{"compound": "ZrSnSe3", "space_group": "R-3", "method": "r²SCAN+rVV10", "net magnetization [μB/atom]": 0.00}
{"compound": "CdIn6Sb4Se4", "space_group": "F-43m", "method": "r²SCAN+rVV10", "net magnetization [μB/atom]": 0.00}
{"compound": "wolframite-type FeVO4", "space_group": "P2/c", "method": "r²SCAN+U", "net magnetization [μB/atom]": 0.00}
{"compound": "Ga2Se3", "space_group": "I-42d", "method": "HSE", "net magnetization [μB/atom]": 0.00}
{"compound": "RbCuS2", "space_group": "Cmcm", "method": "r²SCAN", "net magnetization [μB/atom]": 0.00}
{"compound": "infinite-layer LaNiO2", "method": "r²SCAN+U", "net magnetization [μB/atom]": 0.00}
{"compound": "MgHf2Co2CuSb3", "space_group": "P3m1", "method": "r²SCAN", "net magnetization [μB/atom]": 0.00}
{"compound": "BiSn3Te2", "space_group": "P-3m1", "method": "r²SCAN+rVV10", "net magnetization [μB/atom]": 0.00}
{"compound": "Cu24MgAl7S32", "space_group": "Cm", "method": "r²SCAN", "net magnetization [μB/atom]": 0.00}
{"compound": "Ti4P3S", "space_group": "P-6m2", "method": "GGA-PBEsol", "net magnetization [μB/atom]": 0.00}
{"compound": "Hf2SnN MAX phase", "space_group": "P63/mmc", "method": "r²SCAN", "net magnetization [μB/atom]": 0.00}
{"compound": "SrHfV2WO11", "space_group": "Cc", "method": "r²SCAN", "net magnetization [μB/atom]": 0.00}
{"compound": "ordered Ga0.5Al1.5O3", "space_group": "P-1", "method": "r²SCAN", "net magnetization [μB/atom]": 0.00}
{"compound": "CuTiO3", "space_group": "C2/m", "method": "r²SCAN+U", "net magnetization [μB/atom]": 0.00}
{"compound": "Nb5MoSnTe", "space_group": "Pmm2", "method": "r²SCAN+rVV10", "net magnetization [μB/atom]": 0.00}
{"compound": "ZnAlON", "space_group": "I41md", "method": "r²SCANh", "net magnetization [μB/atom]": 0.00}
{"compound": "tetragonal AgI", "space_group": "P4/nmm", "method": "r²SCAN+rVV10", "net magnetization [μB/atom]": 0.00}
{"compound": "Ag3Ru5Te10", "space_group": "P21/c", "method": "r²SCAN+rVV10", "net magnetization [μB/atom]": 0.00}
{"compound": "Sn2OF2", "space_group": "C2/m", "method": "HSE", "net magnetization [μB/atom]": 0.00}
{"compound": "Ca3BiTe2", "space_group": "P-3m1", "method": "r²SCAN+rVV10", "net magnetization [μB/atom]": 0.00}
{"compound": "Ag2Hg2AsI3", "space_group": "P-4m2", "method": "r²SCAN", "net magnetization [μB/atom]": 0.00}
{"compound": "MgRhBi", "space_group": "F-43m", "method": "r²SCAN+rVV10", "net magnetization [μB/atom]": 0.00}
{"compound": "Cs2Ni2W3O12", "space_group": "C2/m", "method": "r²SCAN+U", "net magnetization [μB/atom]": 0.00}
{"compound": "MoO3", "space_group": "Cm", "method": "r²SCAN+rVV10", "net magnetization [μB/atom]": 0.00}
{"compound": "Ge3Se2S", "space_group": "Pnma", "method": "r²SCAN+rVV10", "net magnetization [μB/atom]": 0.00}
{"compound": "SbPo2Te2", "space_group": "R-3m", "method": "rev-vdW-DF2", "net magnetization [μB/atom]": 0.00}
{"compound": "YAgGe2Te4", "space_group": "R3m", "method": "r²SCAN", "net magnetization [μB/atom]": 0.00}
{"compound": "YTiTaO6", "space_group": "P-3", "method": "r²SCANh", "net magnetization [μB/atom]": 0.00}
{"compound": "Tl2SiF6", "space_group": "P63mc", "method": "r²SCAN+rVV10", "net magnetization [μB/atom]": 0.00}
{"compound": "LuTe", "space_group": "P63/mmc", "method": "r²SCAN+rVV10", "net magnetization [μB/atom]": 0.00}
{"compound": "Sc3SiB5", "space_group": "P-3m1", "method": "r²SCAN+rVV10", "net magnetization [μB/atom]": 0.00}
{"compound": "OsTc3N2", "space_group": "P63/mmc", "method": "r²SCAN", "net magnetization [μB/atom]": 0.00}